Computed values

RbMnBr3 (P63/mmc, #194) | SOGGA (remark: not the ground state) | total magnetic moment per atom: 1.0 μB/atom
Fe10CoPd (C2/m) | hybrid DFT (HSE06) | E_f: -0.1 eV per atom
Ga6Al2N3As5 (P1, #1), carbon substituting for nitrogen (site 2 of 3), on 1 of 6 sublattice sites | TM | calculated energy gap between occupied and unoccupied states: 0.000 eV
TaMo2ReSe8 (Pmm2, #25), niobium substituting for molybdenum (site 2 of 2), on 1 of 4 sublattice sites | r2SCAN+rVV10 | mean density of states in a window of roughly ±0.4 eV centred on EF: 0.314 states/eV per atom | spin polarization around the Fermi energy: 9.77 % | net spin magnetization integrated over the cell: 0.357 μ_B | maximum spin magnetic moment on a single atom: 0.190 μ_B
La5Ag4 (C2/m, #12) | PET-OMat-S (machine-learned potential) | polycrystalline shear modulus in the Voigt-Reuss-Hill approximation: 11.26 GPa | VRH-averaged elastic modulus E: 30.89 GPa | ν_VRH: 0.371 | aggregate compressional wave velocity VP: 2.833 km s⁻¹ | vt (polycrystal): 1.281 km s⁻¹ | θD^el: 138.0 K
Mg4Sc5Au (P4/mmm, #123), neutral gold vacancy defect, 40-site supercell | DFT (r2SCAN) | mean density of states in a window of roughly ±0.4 eV centred on EF: 0.945 states/eV per atom
Sc5PS4 (Immm, #71) | MACE-MPA-0 (machine-learned potential) | E_f: -1.8 eV per atom
ilmenite-type ZnSnO3, iron substituting for tin, on 1 of 8 sublattice sites | DFT-PBEsol | net spin magnetization integrated over the cell: 4 μ_B | maximum spin magnetic moment on a single atom: 3.083 μ_B
Sc3Ir2Zn (P4/mmm), (101) surface, 6.1 Å film | DFT-PBEsol | surface energy σ: 2.1 J m⁻²
(100) MnFeAl surface (P4/nmm, #129), 4.2-Å-thick slab | PBEsol+SOC | surface energy σ: 2.7 J m⁻²
SnInSbTe4 (R3m), sheet, 1 layer | r2SCAN+rVV10 (remark: doubtful) | E_vac − E_VBM: 5.4 eV
KFeMo2O8 (P-3m1), (10-10) surface, 4.9 Å film | vdW-DF2 (remark: doubtful) | EA: 5.2 eV
InAsO4 (I41/amd, #141) | hybrid DFT (HSE06) | E_f: -1.4 eV per atom [measured: InAsO4 (phase not stated): formation enthalpy = -233.8 kcal/mol (298 K)]
Ba4H4Se4I3Br (Cm) | PET-OMat-S (machine-learned potential) | vt (polycrystal): 1.099 km s⁻¹ | θD^el: 111.4 K
Y3TaO7 (Cmcm), Mo substituting for Ta, 1 in 4 | DFT-PBEsol | ΔE_sub: 3.8 eV
Mg2RhCoSb2 (C2/c, #15) | PBEsol+DMFT | largest local d moment surviving at long times in the paramagnet: 0.588 μ_B | largest unscreened (instantaneous) d-shell local moment: 1.424 μ_B
Y2ScC (C2/c) | PET-OMAD-S (machine-learned potential) | K0: 57 GPa
NiAu2Sb6 (P-31m, #162), neutral interstitial xenon atom, 27-atom cell, chemical potentials of the pure elements | DFT-PBEsol | defect formation enthalpy ΔHf: 3.1 eV
Co3TlInO8 (Cm, #8) | DFT (r2SCAN) | E_f: -1.3 eV per atom
LaAg3Al (I4mm, #107) | OFR2 (remark: doubtful: it includes the strain energy of another functional's geometry) | E_f: -0.2 eV per atom
(100) Ag2SiS3 surface (Cmc21, #36), 11.4-Å-thick slab | DFT (LDA) | calculated lowest direct bandgap: 1.746 eV
(100) Ti2CoIn surface (C2/m, #12), 12.3-Å-thick slab | r2SCAN+rVV10 | mean density of states in a window of roughly ±0.2 eV centred on EF: 0.820 states/eV per atom
(110) BaCuAs surface (I41md, #109), 4.7-Å-thick slab | hybrid DFT (HSE06) | calculated lowest direct bandgap: 0.876 eV
WCrCo2 (P4/mmm, #123), neutral interstitial carbon atom, 32-atom cell, chemical potentials of the pure elements | hybrid DFT (HSE06) (remark: doubtful: it includes the strain energy of another functional's geometry) | defect formation enthalpy ΔHf: -0.4 eV